Calculated properties

| compound | space group | method | remark | result |
|---|---|---|---|---|
| FeRhPtZn | F-43m, cubic | DFT-r2SCAN | elastically unstable | elastic constant (C11) 122 GPa |
| AuAsTe4 | C2/m, monoclinic | r2SCAN+rVV10 | - | elastic constant (C22) 104 GPa; elastic constant (C23) 31.3 GPa |